DFT results

Crystal & Symmetry & Method & Result \\
\hline
Al3Co2Ru & #123 & r2SCAN & heat of formation -0.6 eV/atom \\
Al3HfMnTiZr & #156 & SevenNet-l3i5 (machine-learned potential) & mean atomic volume 17 Å³ per atom \\
GaAlS3 & Cc & EV93 & computed direct band gap 2.797 eV \\
CuNi & #12 & EAM (force field) & maximum phonon frequency at Γ (simulation cell) 304.4 cm^-1 \\